DFT results

At the r²SCAN+rVV10 level, Sr2La4As3O2 (I4/mmm, #139) (remark: metallic, and in good metals electrons carry most of the heat) shows a bulk modulus divided by modulus of rigidity of 1.90, a longitudinal wave velocity of 4.52 km/s, a transverse wave speed c_T of 2.51 km/s, an average sound velocity of 2.80 km/s, a Debye temperature θ_D of 281 K and a minimum lattice thermal conductivity of 0.61 W/(m·K).

According to DFT (r2SCAN), PdInBi (F-43m) has an interband part of Im ε(ω) at a photon energy of 0.5 eV of 43, an interband part of Im ε(ω) at a photon energy of 0.75 eV of 43, an interband part of Im ε(ω) at a photon energy of 1 eV of 26, an interband part of Im ε(ω) at a photon energy of 1.25 eV of 23, an interband part of Im ε(ω) at a photon energy of 1.5 eV of 28 and an interband part of Im ε(ω) at a photon energy of 2 eV of 23.

According to r²SCAN+U, CeNiUO6 (P-31c, #163) has a saturation magnetization of 0.19 T.

At the DFT (r2SCAN) level, Mn2VSn (Fm-3m, #225) shows an ε_1 at 633 nm of 6.5 and an imaginary dielectric function ε_2(633 nm) of 31.

According to DFT (r2SCAN), Bi(TeO3)F (Pca2_1, #29) has a tellurium 5p occupation number per atom of 1.9, a centre of gravity of the occupied Te 5p states with respect to the top of the valence band of -4.08 eV, an oxygen 2p occupation number per atom of 5.0, a centre of gravity of the occupied O 2p states with respect to the top of the valence band of -2.63 eV, a fluorine 2p occupation number per atom of 5.7 and a centre of gravity of the occupied F 2p states with respect to the top of the valence band of -3.16 eV.

At the DFT (r2SCAN) level, AcAmN2 (R-3m, #166) shows a calculated electronic band gap E_g with SOC included of 0.00 eV.

According to DFT (r2SCAN), Na2CrVSe4 (P2/m, #10) has a formation energy per atom of -1.1 eV/atom.

According to r²SCAN+rVV10, Fr3PaS4 (Cmmm, #65) has a shortest Pa–S distance of 2.52 angstrom and a shortest Fr–S distance of 3.39 angstrom.

According to DFT (r2SCAN), Ba3SrRu2O9 (P-3m1, #164) has a calculated E_g of 1.3 eV.

At the DFT (r2SCAN) level, NaCuGa2Se4 (I-4, #82) shows a formation energy per atom of -0.7 eV/atom.

According to r²SCAN+rVV10, C12H9NO3 (P-1, #2) has an electron effective mass along a of 7.3 m_e.

At the DFT (r2SCAN) level, Y2Au4Zn3Al (P-4m2, #115) shows a ρ × λ (worst axis) of 45.8 ×10⁻¹⁶ Ω m².